At the HSE06+D3(BJ) level, a neutral vacant carbon site (VC) (site 1 of 2) in 4H-germanium carbide [P6_3mc] (32-atom simulation cell, -2% equibiaxial strain parallel to (0001)) shows a calculated widest gap near the Fermi level of 0.378 eV and a calculated gap between filled and empty levels of 0.000 eV.